NiPt [Amm2], +1% uniaxial strain along [001], other dimensions held
functional: CHGNet 0.3.0 (machine-learned potential)
energy relative to the unstrained cell: 0.971 meV/atom
uniaxial stress, positive in tension: 2.379 GPa

C6H4ClNO [P21, #4], -2% biaxial strain in the (100) plane
functional: CHGNet 0.3.0+D3(BJ) (machine-learned potential)
energy relative to the unstrained cell: 0.560 meV/atom
mean in-plane stress, positive in tension: -0.308 GPa

zirconium silicide Zr5Si4 [R-3m, #166], +0.75% biaxial strain in the (0001) plane
functional: PET-OMAD-S (machine-learned potential)
energy relative to the unstrained cell: 0.721 meV/atom
mean in-plane stress, positive in tension: 0.784 GPa

Li2MnSiSe4 [I-42m], +2.25% biaxial strain in the (001) plane
functional: PET-OMat-S (machine-learned potential)
energy relative to the unstrained cell: 4.488 meV/atom
mean in-plane stress, positive in tension: 1.341 GPa

NbHf2S3Te3 [P3m1, #156], -3% biaxial strain in the (0001) plane, other dimensions held
functional: rev-vdW-DF2
remark: doubtful
energy relative to the unstrained cell: 18.77 meV/atom

A-La2O3, +2% uniaxial strain along [11-20]
functional: PET-OMat-S (machine-learned potential)
energy relative to the unstrained cell: 1.342 meV/atom
uniaxial stress, positive in tension: 1.303 GPa

rubidium zinc arsenide RbZn4As3 [P4/mmm, #123], +1% biaxial strain in the (001) plane
functional: PBEsol
energy relative to the unstrained cell: 1.006 meV/atom
mean in-plane stress, positive in tension: 0.827 GPa

orthorhombic AlYO3, +3% biaxial strain in the (100) plane
functional: PET-OMat-S (machine-learned potential)
energy relative to the unstrained cell: 20.40 meV/atom
mean in-plane stress, positive in tension: 10.07 GPa

Ga2In2GeO8 [C2/m, #12], -3% biaxial strain in the (001) plane, other dimensions held
functional: PBEsol
energy relative to the unstrained cell: 27.06 meV/atom
mean in-plane stress, positive in tension: -10.78 GPa

manganese chromium iron silicide Mn3Cr5Fe3Si5 [R3m, #160], +3% biaxial strain in the (0001) plane, other dimensions held
functional: PET-OMat-S (machine-learned potential)
energy relative to the unstrained cell: 24.53 meV/atom
mean in-plane stress, positive in tension: 10.90 GPa

AuCu5 [Pmmn], +1.5% uniaxial strain along [001], other dimensions held
functional: PET-OMat-S (machine-learned potential)
energy relative to the unstrained cell: 1.684 meV/atom
uniaxial stress, positive in tension: 2.727 GPa

intermetallic La2Au2CuPt3 [Cm, #8], +2.4% biaxial strain in the (001) plane
functional: PET-OMat-S (machine-learned potential)
energy relative to the unstrained cell: 8.189 meV/atom
mean in-plane stress, positive in tension: 2.489 GPa

C8H8O2Te2 [P-1], -1% biaxial strain in the (001) plane
functional: r2SCAN+D3(BJ)-ATM
energy relative to the unstrained cell: 0.212 meV/atom
mean in-plane stress, positive in tension: -0.274 GPa

Ga4CdSb4S [R3m, #160], +2.4% uniaxial strain along [11-20], other dimensions held
functional: vdW-DF2
energy relative to the unstrained cell: 3.215 meV/atom
uniaxial stress, positive in tension: 1.437 GPa

intermetallic WNi3 [P63/mmc, #194], +3.6% biaxial strain in the (11-20) plane
functional: PET-OMat-S (machine-learned potential)
energy relative to the unstrained cell: 35.72 meV/atom
mean in-plane stress, positive in tension: 13.10 GPa

barium aluminum zirconium oxide BaAl2ZrO6 [P21/c, #14], -2.4% biaxial strain in the (001) plane
functional: rigid-ion Morse (force field)
energy relative to the unstrained cell: 8.120 meV/atom
mean in-plane stress, positive in tension: -4.113 GPa

CTe2 [Pbcn, #60], +0.8% biaxial strain in the (001) plane
functional: rVV10
energy relative to the unstrained cell: 0.232 meV/atom
mean in-plane stress, positive in tension: 0.137 GPa

titanium ruthenium silicide TiRuSi [Pnma, #62], +1% uniaxial strain along [010]
functional: HSE06
energy relative to the unstrained cell: 0.901 meV/atom
uniaxial stress, positive in tension: 2.074 GPa

36H-SiC [P3m1, #156], +4.5% uniaxial strain along [0001]
functional: PBEsol
energy relative to the unstrained cell: 32.72 meV/atom
uniaxial stress, positive in tension: 21.89 GPa

Cd2PbSTe2 [Imm2, #44], +1.5% biaxial strain in the (001) plane, other dimensions held
functional: PET-OMAD-S (machine-learned potential)
energy relative to the unstrained cell: 3.904 meV/atom
mean in-plane stress, positive in tension: 1.158 GPa

intermetallic NiCu3Ru5 [Imm2, #44], +1% biaxial strain in the (001) plane, other dimensions held
functional: MACE-MPA-0 (machine-learned potential)
energy relative to the unstrained cell: 4.130 meV/atom
mean in-plane stress, positive in tension: 4.934 GPa

cadmium zinc telluride Cd3Zn2Te5 [Cm, #8], +0.8% biaxial strain in the (100) plane
functional: PET-OMAD-S (machine-learned potential)
energy relative to the unstrained cell: 0.905 meV/atom
mean in-plane stress, positive in tension: 0.559 GPa

beta-Bi2O3, -0.5% uniaxial strain along [110]
functional: PBEsol
energy relative to the unstrained cell: 0.188 meV/atom
uniaxial stress, positive in tension: -0.362 GPa

zirconium titanium nitride ZrTi7N4 [Amm2, #38], +0.8% uniaxial strain along [100]
functional: GFN1-xTB (tight binding)
energy relative to the unstrained cell: 0.648 meV/atom
uniaxial stress, positive in tension: 1.618 GPa

V5Ni [P63/mmc], +3.6% shear strain between [1-100] and [0001]
functional: MACE-MPA-0 (machine-learned potential)
energy relative to the unstrained cell: 2.307 meV/atom
shear stress: 1.556 GPa

C4H8N10O8 [P-1, #2], -1.5% biaxial strain in the (001) plane
functional: rVV10
energy relative to the unstrained cell: 0.627 meV/atom
mean in-plane stress, positive in tension: -0.636 GPa

Sr2Pd4As3Pb [P-4m2, #115], -2.25% biaxial strain in the (110) plane
functional: MS-B86bl
remark: doubtful
energy relative to the unstrained cell: 7.561 meV/atom

silver platinum boride AgPtB [P-3m1, #164], -3% uniaxial strain along [11-20], other dimensions held
functional: r2SCAN
energy relative to the unstrained cell: 7.107 meV/atom
uniaxial stress, positive in tension: -5.788 GPa

intermetallic Ti2Cu3Ag3 [Pmm2, #25], +1.2% biaxial strain in the (001) plane
functional: MACE-MPA-0 (machine-learned potential)
energy relative to the unstrained cell: 2.474 meV/atom
mean in-plane stress, positive in tension: 2.105 GPa

PbSi6CGe6 [Cm, #8], +1% biaxial strain in the (001) plane, other dimensions held
functional: BEEF-vdW
energy relative to the unstrained cell: 2.069 meV/atom
mean in-plane stress, positive in tension: 1.618 GPa

IrCo6Ni5 [Cmmm], +4.5% uniaxial strain along [001]
functional: PET-OMat-S (machine-learned potential)
remark: doubtful: it relaxed to a cell whose proportions differ from the given one's by over 8%
energy relative to the unstrained cell: 12.95 meV/atom
uniaxial stress, positive in tension: 8.636 GPa

Hg6Mg2S5Se3 [P3m1, #156], +2.4% biaxial strain in the (11-20) plane, other dimensions held
functional: BEEF-vdW
energy relative to the unstrained cell: 9.049 meV/atom
mean in-plane stress, positive in tension: 2.095 GPa